First-principles data

We ran LAK on r2SCAN geometries on an O atom (of a hydroxyl; neighbours Zn at 1.96 Å (which has 4 O), Zn at 1.99 Å (4 O), In at 2.18 Å (4 O); H at 1.008 Å; 1.01 Å from the defect) at interstitial H (charge +1; as a hydroxyl; nearest metals Zn at 2.4 Å, Zn at 2.4 Å, In at 2.6 Å, Ga at 2.7 Å and In at 2.9 Å) in non-crystalline In–Ga–Zn oxide with [In]:[Ga]:[Zn] = 5:1:6 (remark: such values missed their lab check; a learned potential made the glass) and found that its NQCC C_Q for ¹⁷O is -3.91 MHz and its η (EFG) is 0.55.
When an O atom (bonded to 2 In and 2 Zn; 3.58 Å from the defect) at an O vacancy holding two H (charge +2; as one H on metal and a hydroxyl; the missing O was bonded to 1 In and 3 Zn; nearest metals Zn at 1.9 Å, Zn at 2.0 Å, In at 2.2 Å, Zn at 2.2 Å and Zn at 2.8 Å) in amorphous In-Zn mixed oxide with a molar In-to-Zn ratio of 1:2 is calculated with LAK on r2SCAN geometries (remark: such values missed their lab check; a learned potential made the glass), the NQCC C_Q for ¹⁷O is -2.80 MHz.
When an O atom (bonded to 1 In and 2 Ga; 2.72 Å from the defect) at an O vacancy holding one H (charge -1; as H on metal; the missing O was bonded to 1 In and 3 Ga; nearest metals Ga at 1.4 Å, Ga at 2.0 Å, Ga at 2.3 Å, In at 3.1 Å and Ga at 3.3 Å) in amorphous In-Ga mixed oxide with a molar In-to-Ga ratio of 1:2 is calculated with r2SCAN meta-GGA (remark: such values missed their lab check; a learned potential made the glass; metals trap two of the electrons, and in HSE06 such forms are almost never as stable as charge +1), the NQCC C_Q for ¹⁷O is 4.65 MHz and the η (EFG) is 0.54.
When an O atom (bonded to 1 In, 2 Ga and 1 Zn; 3.37 Å from the defect) at an O vacancy holding one H (charge -1; as H on metal; the missing O was bonded to 2 In, 1 Ga and 1 Zn; nearest metals Zn at 1.9 Å, In at 2.3 Å, In at 2.3 Å, Ga at 2.5 Å and In at 3.4 Å) in non-crystalline In–Ga–Zn oxide with [In]:[Ga]:[Zn] = 1:2:1 is calculated with LAK on r2SCAN geometries (remark: such values missed their lab check; a learned potential made the glass; it may ionize in a larger cell; metals trap two of the electrons, and in HSE06 such forms are almost never as stable as charge +1; the sign means little, as η is near 1), the NQCC C_Q for ¹⁷O is -2.46 MHz.
We ran LAK on r2SCAN geometries on an O atom (bonded to 2 In and 1 Ga; 2.76 Å from the defect) at interstitial H (charge -1; as H on metal; nearest metals In at 2.0 Å, In at 2.0 Å, Ga at 2.6 Å, Zn at 3.2 Å and In at 3.3 Å) in non-crystalline In–Ga–Zn oxide with [In]:[Ga]:[Zn] = 2:3:1 (remark: such values missed their lab check; a learned potential made the glass; usually not the lowest form at this charge) and found that its NQCC C_Q for ¹⁷O is 2.56 MHz.
When an O atom (bonded to 3 Ga at 1.83 to 2.26 Å) in amorphous In-Ga-Zn oxide (In:Ga:Zn = 1:4:1) (defect-free, quenched sample 8) is calculated with HSE06 on r2SCAN geometries (remark: such values missed their lab check; a learned potential made the glass), the NQCC C_Q for ¹⁷O is 6.86 MHz.
When an O atom (bonded to 2 In and 1 Ga; 3.96 Å from the defect) at interstitial H (charge -1; as a hydroxyl; nearest metals Zn at 2.5 Å, Zn at 2.6 Å, Ga at 2.7 Å, In at 2.9 Å and Zn at 3.0 Å) in non-crystalline In–Ga–Zn oxide with [In]:[Ga]:[Zn] = 1:1:2 is calculated with HSE06 on r2SCAN geometries (remark: such values missed their lab check; a learned potential made the glass; metals trap two of the electrons, and in HSE06 such forms are almost never as stable as charge +1; includes a lasting rearrangement of the glass), the NQCC C_Q for ¹⁷O is 4.28 MHz.
We ran r2SCAN meta-GGA on an O atom (neighbours Ga at 1.80 Å (which has 4 O), Ga at 1.82 Å (3 O); 2.64 Å from the defect) at an O vacancy (charge 0; the missing O was bonded to 1 In and 2 Ga; nearest metals Ga at 1.3 Å, Ga at 1.8 Å, In at 2.4 Å, Ga at 3.3 Å and Ga at 3.6 Å) in amorphous In-Ga oxide (In:Ga = 1:5) (remark: such values missed their lab check; a learned potential made the glass; the sign means little, as η is near 1) and found that its NQCC C_Q for ¹⁷O is 3.98 MHz and its η (EFG) is 0.95.
We ran r2SCAN meta-GGA on an O atom (bonded to 3 In and 1 Ga at 2.17 to 2.30 Å) in amorphous In-Ga mixed oxide with a molar In-to-Ga ratio of 3:1 (defect-free, quenched sample 7) (remark: such values missed their lab check; a learned potential made the glass) and found that its NQCC C_Q for ¹⁷O is 4.10 MHz and its η (EFG) is 0.40.
We ran HSE06 on r2SCAN geometries on an O atom (bonded to 2 In and 2 Zn at 2.01 to 2.11 Å) in amorphous In-Zn mixed oxide with a molar In-to-Zn ratio of 5:1 (defect-free, quenched sample 6) (remark: such values missed their lab check; a learned potential made the glass) and found that its NQCC C_Q for ¹⁷O is -3.12 MHz.
We ran r2SCAN meta-GGA on an O atom (bonded to 1 In, 2 Ga and 1 Zn; 3.03 Å from the defect) at an O vacancy holding one H (charge -1; as H on metal; the missing O was bonded to 2 Ga and 1 Zn; nearest metals Ga at 1.7 Å, Zn at 1.9 Å, Ga at 2.5 Å, Zn at 3.2 Å and Ga at 3.3 Å) in non-crystalline In–Ga–Zn oxide with [In]:[Ga]:[Zn] = 1:3:6 (remark: such values missed their lab check; a learned potential made the glass; it may ionize in a larger cell; metals trap two of the electrons, and in HSE06 such forms are almost never as stable as charge +1) and found that its NQCC C_Q for ¹⁷O is -4.17 MHz and its η (EFG) is 0.80.
We ran HSE06 on r2SCAN geometries on an O atom (bonded to 2 Ga and 1 Zn; 2.57 Å from the defect) at an O vacancy holding one H (charge +1; as H on metal; the missing O was bonded to 1 Ga and 3 Zn; nearest metals Zn at 1.9 Å, Zn at 1.9 Å, Ga at 2.0 Å, Zn at 2.4 Å and Zn at 3.7 Å) in amorphous Ga-Zn mixed oxide with a molar Ga-to-Zn ratio of 1:1 (remark: such values missed their lab check; a learned potential made the glass) and found that its NQCC C_Q for ¹⁷O is 5.11 MHz.
When an O atom (bonded to 1 In and 3 Zn at 1.96 to 2.09 Å) in non-crystalline In–Ga–Zn oxide with [In]:[Ga]:[Zn] = 1:1:4 (defect-free, quenched sample 6) is calculated with r2SCAN meta-GGA (remark: such values missed their lab check; a learned potential made the glass), the NQCC C_Q for ¹⁷O is -2.85 MHz and the η (EFG) is 0.64.
When an O atom (bonded to 2 Ga and 1 Zn; 3.62 Å from the defect) at an O vacancy (charge +2; the missing O was bonded to 2 In, 1 Ga and 1 Zn; nearest metals In at 2.3 Å, In at 2.3 Å, Ga at 2.3 Å, Zn at 2.4 Å and Ga at 3.6 Å) in amorphous In-Ga-Zn oxide (In:Ga:Zn = 3:2:1) is calculated with LAK on r2SCAN geometries (remark: such values missed their lab check; a learned potential made the glass; includes a lasting rearrangement of the glass), the NQCC C_Q for ¹⁷O is 4.21 MHz.
We ran r2SCAN meta-GGA on an O atom (bonded to 1 In and 2 Ga; 3.23 Å from the defect) at interstitial H (charge +1; as a hydroxyl; nearest metals Ga at 2.5 Å, In at 2.7 Å, In at 2.8 Å, Ga at 3.1 Å and In at 3.1 Å) in amorphous In-Ga mixed oxide with a molar In-to-Ga ratio of 2:1 (remark: such values missed their lab check; a learned potential made the glass; includes a lasting rearrangement of the glass) and found that its NQCC C_Q for ¹⁷O is 5.05 MHz and its η (EFG) is 0.75.
We ran HSE06 on r2SCAN geometries on an O atom (bonded to 2 In and 2 Zn; 2.82 Å from the defect) at an O vacancy holding one H (charge -1; as H on metal; the missing O was bonded to 2 In and 2 Zn; nearest metals Zn at 1.7 Å, Zn at 2.0 Å, In at 2.3 Å, In at 2.4 Å and Ga at 3.5 Å) in non-crystalline In–Ga–Zn oxide with [In]:[Ga]:[Zn] = 5:1:3 (remark: such values missed their lab check; a learned potential made the glass; it may ionize in a larger cell; metals trap two of the electrons, and in HSE06 such forms are almost never as stable as charge +1) and found that its NQCC C_Q for ¹⁷O is 2.99 MHz.
When an O atom (bonded to 1 In and 3 Zn; 2.94 Å from the defect) at an O vacancy (charge +2; the missing O was bonded to 2 In and 1 Zn; nearest metals In at 2.3 Å, Zn at 2.4 Å, In at 2.6 Å, Zn at 2.9 Å and In at 3.1 Å) in non-crystalline In–Ga–Zn oxide with [In]:[Ga]:[Zn] = 4:1:1 is calculated with HSE06 on r2SCAN geometries (remark: such values missed their lab check; a learned potential made the glass), the NQCC C_Q for ¹⁷O is -0.97 MHz.
When an O atom (bonded to 1 In, 1 Ga and 2 Zn at 1.88 to 2.22 Å) in non-crystalline In–Ga–Zn oxide with [In]:[Ga]:[Zn] = 3:1:1 (defect-free, quenched sample 6) is calculated with r2SCAN meta-GGA (remark: such values missed their lab check; a learned potential made the glass), the NQCC C_Q for ¹⁷O is 2.95 MHz and the η (EFG) is 0.28.
We ran HSE06 on r2SCAN geometries on an O atom (bonded to 2 Ga and 1 Zn; 3.81 Å from the defect) at two interstitial H from a split H2 (charge 0; as one H on metal and a hydroxyl; the metals nearest to either H are Ga at 1.6 Å, Ga at 2.4 Å, Ga at 2.5 Å, Zn at 2.8 Å and Ga at 3.0 Å) in amorphous Ga-Zn mixed oxide with a molar Ga-to-Zn ratio of 5:1 (remark: such values missed their lab check; a learned potential made the glass) and found that its NQCC C_Q for ¹⁷O is 5.25 MHz.
When an O atom (bonded to 4 In and 1 Zn; to 3 In and 1 Zn without the defect; 3.10 Å from the defect) at an O vacancy (charge 0; the missing O was bonded to 3 In and 1 Zn; nearest metals In at 1.6 Å, Zn at 1.8 Å, In at 2.0 Å, In at 2.9 Å and In at 3.7 Å) in amorphous In-Zn mixed oxide with a molar In-to-Zn ratio of 2:1 is calculated with LAK on r2SCAN geometries (remark: such values missed their lab check; a learned potential made the glass; includes a lasting rearrangement of the glass), the NQCC C_Q for ¹⁷O is 1.25 MHz.
We ran HSE06 on r2SCAN geometries on an O atom (bonded to 3 Zn; 2.87 Å from the defect) at interstitial H (charge -1; as a hydroxyl; nearest metals Zn at 2.4 Å, Zn at 2.9 Å, In at 2.9 Å, Zn at 2.9 Å and In at 3.0 Å) in amorphous In-Zn oxide (In:Zn = 1:3) (remark: such values missed their lab check; a learned potential made the glass; it may ionize in a larger cell; metals trap two of the electrons, and in HSE06 such forms are almost never as stable as charge +1; includes a lasting rearrangement of the glass) and found that its NQCC C_Q for ¹⁷O is 4.56 MHz.
We ran LAK on r2SCAN geometries on an O atom (bonded to 1 Ga and 3 Zn; to 3 Zn without the defect; 3.99 Å from the defect) at an O vacancy with one H 3.9 Å away (charge -1; as H on metal; the missing O was bonded to 1 Ga and 3 Zn; the metals nearest to the vacant site are Zn at 1.5 Å, Zn at 1.6 Å, Zn at 1.8 Å, Zn at 2.0 Å and Zn at 3.3 Å) in amorphous Ga-Zn mixed oxide with a molar Ga-to-Zn ratio of 1:2 (remark: such values missed their lab check; a learned potential made the glass; metals trap two of the electrons, and in HSE06 such forms are almost never as stable as charge +1) and found that its NQCC C_Q for ¹⁷O is 2.52 MHz.
We ran HSE06 on r2SCAN geometries on an O atom (bonded to 1 In, 1 Ga and 1 Zn; 2.86 Å from the defect) at an O vacancy with one H 2.4 Å away (charge -1; as H on metal; the missing O was bonded to 3 In and 1 Ga; the metals nearest to the vacant site are Ga at 1.4 Å, In at 1.9 Å, In at 2.1 Å, In at 2.5 Å and Ga at 3.4 Å) in a-InGaZnO<sub>4</sub> (remark: such values missed their lab check; a learned potential made the glass; it may ionize in a larger cell; metals trap two of the electrons, and in HSE06 such forms are almost never as stable as charge +1) and found that its NQCC C_Q for ¹⁷O is 5.33 MHz.
We ran r2SCAN meta-GGA on an O atom (bonded to 4 Zn; 2.20 Å from the defect) at interstitial H (charge +1; as a hydroxyl; nearest metals Zn at 2.3 Å, Zn at 2.5 Å, Zn at 2.5 Å, Zn at 2.6 Å and Zn at 2.7 Å) in amorphous Ga-Zn mixed oxide with a molar Ga-to-Zn ratio of 1:5 (remark: such values missed their lab check; a learned potential made the glass) and found that its NQCC C_Q for ¹⁷O is -1.65 MHz and its η (EFG) is 0.76.